{"formula": "Al2InGa3Sb6", "sg": "P31m", "case": "(10-10) surface, 19.7 Å film", "xc": "PW91", "ionization energy [eV]": 4.61}
{"formula": "ordered InP₀.₅As₀.₅", "sg": "I-42d, tetragonal", "case": "(110)-oriented surface, thickness t = 4.2 Å", "xc": "PBEsol", "electron affinity [eV]": 3.66}